PBEsol run on tetragonal LaOCl (space group P4/nmm), (100) surface, 4.1 Å film finished: E_surf = 0.52 J m-2
PBEsol run on HfWTi2O8 (space group Cmm2, No. 35), bismuth substituting for titanium (Bi_Ti) (site 2 of 2), 1 in 4 finished: substitution energy E_sub = 5.25 eV
PBE run on SnGe4SeTe4 (space group R3m, No. 160), (11-20) slab, 4.2 Å film finished: electron affinity (EA) = 3.89 eV
PBE run on W4GaS8 (space group F-43m) (remark: doubtful) finished: mean density of states in a window of roughly ±0.4 eV centred on E_F = 0.373 states/eV per atom
LDA run on YAP (yttrium orthoaluminate), (100) slab, 10.7 Å film finished: calculated bandgap = 3.56 eV
PBEsol run on zirconia (space group Pnma, No. 62), (001) slab, 19.4 Å film finished: IP = 6.20 eV
PBE+D3(BJ) run on platinum disulfide (space group P-3m1, No. 164), phosphorus substituting for sulfur (P_S), under -0.8% of biaxial strain in the (0001) plane, 1 in 18 finished: unit-cell parameter a = 3.555 Å, unit cell dimension c = 4.664 Å, doped-site bond distance d_avg, averaged over the 3 nearest neighbours = 2.391 Å, change in average atomic volume = -3.411 %
r2SCAN run on Co (space group Fm-3m) (remark: doubtful) finished: mean density of states in a window of roughly ±0.2 eV centred on E_F = 2.007 states/eV per atom, mean magnitude of the group velocity on the Fermi surface = 3.257 10⁵ m/s
HSE06 run on CaCdMo2O8 (space group I-4, No. 82) finished: calculated maximum gap around the Fermi energy = 4.129 eV, calculated gap between the highest occupied and lowest unoccupied levels = 4.129 eV
HSEsol run on GeBiSbTe4 (space group R3m, No. 160), sheet, 1 layer (remark: doubtful) finished: IP = 5.44 eV
PBE+D3(BJ) run on Ta2W2Se5Te3 (space group P3m1, No. 156), phosphorus substituting for selenium (P_Se) (site 2 of 5), 1 in 15 finished: unit-cell parameter a = 3.404 Å, unit cell dimension c = 26.22 Å, doped-site bond distance d_avg, averaged over the 3 nearest neighbours = 2.459 Å, change in average atomic volume = -0.445 %
LDA run on beta-tin silicon, neutral oxygen interstitial defect (O_i), 32-atom cell (remark: doubtful: the k-mesh, or the interpolation on it, may be too coarse) finished: mean density of states in a window of roughly ±0.4 eV centred on E_F = 0.371 states/eV per atom
GFN1-xTB (tight binding) run on AlGa2As3 (space group I-4m2) finished: stiffness matrix element C44 = 35.09 GPa, ν (Hill average) = 0.295, speed of sound (longitudinal, polycrystalline) = 4.532 km s⁻¹, shear sound speed (polycrystalline) = 2.445 km s⁻¹, Debye temperature (elastic) = 284.9 K
PBEsol run on PtNiAl2 (space group I4/mmm, No. 139), gold substituting for platinum (Au_Pt), 1 in 8 finished: mean density of states in a window of roughly ±0.4 eV centred on E_F = 0.392 states/eV per atom
PBEsol run on CoAgAs4 (space group P21/c, No. 14), (010) slab, 9.0 Å film finished: electron work function = 4.66 eV
PBEsol run on Co4GeSi3 (space group R3, No. 146), zinc substituting for cobalt (Zn_Co) (next to 6 Co, 1 Ge and 6 Si), 1 in 16 finished: unit-cell parameter a = 6.300 Å, unit cell dimension c = 7.794 Å, doped-site bond distance d_avg, averaged over the 13 nearest neighbours = 2.596 Å, change in average atomic volume = 1.741 %
PET-OMAD-S (machine-learned potential) run on tantalum diarsenide (space group C2/m, No. 12), (100) slab, 16.2 Å film finished: E_surf = 1.57 J m-2
r2SCAN run on Ga2NAs (space group P3m1, No. 156), (11-20) slab, 5.4 Å film finished: IP = 5.28 eV
LDA run on Pt3Se5S (space group R3, No. 146), sheet, 2 layers (remark: doubtful) finished: electron affinity (EA) = 5.04 eV
PBEsol run on K2TaSbO6 (space group P4/mmm, No. 123), nitrogen substituting for oxygen (N_O) (next to 1 Sb and 1 Ta), 8.33% N finished: calculated maximum gap around the Fermi energy = 0.415 eV
WC run on MgZn4O5 (space group Cm, No. 8), nitrogen substituting for oxygen (N_O) (site 5 of 5), 6.67% N finished: M_tot per cell = 1 μ_B, maximum site-projected spin moment = 0.423 μ_B
r2SCAN+SOC run on HfNbCN (space group R3m, No. 160), neutral nitrogen-site vacancy (V_N), 28-atom cell finished: mean density of states in a window of roughly ±0.4 eV centred on E_F = 0.340 states/eV per atom
PBE run on GaAl2N3 (space group P63mc, No. 186), carbon substituting for nitrogen (C_N) (next to 1 Al and 3 Ga), 16.7% C finished: unit-cell parameter a = 3.153 Å, unit cell dimension c = 15.68 Å, doped-site bond distance d_avg, averaged over the 4 nearest neighbours = 2.024 Å, change in average atomic volume = 1.938 %
r2SCAN+D3(BJ) run on Sn2Ge2TeSe7, sheet (remark: doubtful) finished: electron affinity (EA) = 5.71 eV